Computed values

The ligand transfer F* + TiCl4 → Cl* + TiFCl3, which hands Cl to a top Hf atom (originally bonded to 5 F and 3 O) on fluorinated (-111) facet of m-HfO2 carrying 18.3 F per square nanometre (in-plane supercell area: 1.31 nm2) was studied in rev-vdW-DF2//r2SCAN+rVV10 (remark: not checked against measurements; the starting site has a lower form; the surface is metastable, as it has a lower form), where its adsorption energy before reaction (negative if bound) equals -0.30 eV and its E(adsorbed products) − E(separated reactants) equals -0.02 eV. Within ωB97M-V//r2SCAN+rVV10, the etch step (*NH)(*O)2SiF + CH3F(g) → (*O)2SiF2···*NH(CH3) (CH3F adding across the Si-N back bond; NH in place of one of the site's O neighbours) on α-cristobalite SiO2(101) with 4.9 single silanols per nm² (1.63 nm² cell) (remark: not checked against measurements) is found to have an adsorption energy before reaction (negative if bound) of -0.33 eV and a reaction energy from the separated reactants to the product of -0.51 eV. Within RPBE//r2SCAN+rVV10, the reaction SnCl2(g) → SnCl2* (addition to dangling bonds; the Sn atom bridges the two sites) at two bonded surface atoms (bare Si and bare Si) on H-terminated Si(110) except at the reaction site (1.25 nm² simulation cell) (remark: not checked against measurements; one of the step's bonds has already formed) is found to have an adsorption energy before reaction (negative if bound) of -0.31 eV. The etch step (*Si)Si(OH)3 + H2O(g) → *SiH + Si(OH)4(g) (H2O breaking the last Si-Si back bond; once the site has reacted with 2 H2O) on H-covered Si0.5Ge0.5(100) surface (2×1, 1 H on each dimer atom) (Si center with initial d(Si–O) = 1.63, 1.64, 1.65 Å and d(Si–Si) = 2.36 Å, breaking the 2.36 Å bond, cell area 1.22 nm²) was studied in HSE06-D3(BJ)//r2SCAN+rVV10 with a ωB97M-V cluster correction (remark: not checked against measurements; one random arrangement of the alloy), where its reactant adsorption energy (negative if bound) equals -0.43 eV. Within rev-vdW-DF2//r2SCAN+rVV10, the etch step (*N)SiF3 + FNO(g) → *N(NO) + SiF4(g) (FNO breaking the last Si-N back bond; once the site has reacted with 2 HF) on amorphous Si3N4 with 4.3 F and 4.3 NH per nm² (at the Si that starts bonded to F at 1.57, F at 1.58, F at 1.58 and N at 1.67 Å, whose 1.67 Å bond breaks, 1.16 nm² cell) (remark: not checked against measurements; one patch of a glass that a learned potential made; one site of one small amorphous model; the surface is metastable, as it has a lower form) is found to have a reactant adsorption energy (negative if bound) of -0.42 eV. The etch step (*Ge)3GeCl + NH3(g) → (*Ge)3Ge(NH2) + HCl(g) (NH3 replacing Cl) on Ge(111) with a monolayer of Cl (one on each outermost Ge atom) (lateral cell size: 1.25 nm²) was studied in RPBE//r2SCAN+rVV10 (remark: not checked against measurements), where its reactant adsorption energy (negative if bound) equals 0.06 eV.